Simulation summary

With r²SCAN ΔSCF on r²SCAN+rVV10 geometries, we obtain for a surface Ti atom (bonded to 5 O, and to F of the adsorbate; 0.8 Å below the adsorbate-free surface's top heavy atom) beside intact adsorbed HF on bare anatase TiO2(101) (coverage 0.86 per nm²) (remark: its lab check passed, but had no case like this; less sure for a transition metal in a compound) a ΔBE(Ti 2p3/2) vs. the substrate peak of 0.03 eV, an initial-state contribution to the Ti 2p3/2 core-level shift relative to the substrate peak of -0.21 eV and a final-state contribution to the Ti 2p3/2 core-level shift relative to the substrate peak of 0.24 eV.

Calculations on a Ti atom (bonded to 4 I, and to O and 2 Ir of the surface) of intact adsorbed TiI4 on (2×2) phase of fcc-site O on Ir(111) at 1/4 ML coverage (adsorbate coverage of 0.98 per nm²) with RPBE ΔSCF on r²SCAN+rVV10 geometries (remark: not checked against measurements; at best metastable, as a reacted form is lower; a bond of the surface opens; less sure for a transition metal in a compound) yield a core-level Ti 2p3/2 binding-energy shift (relative to Ti bonded to 4 I in gaseous titanium tetraiodide, after adding the adsorbate-free surface's work function) of -2.60 eV.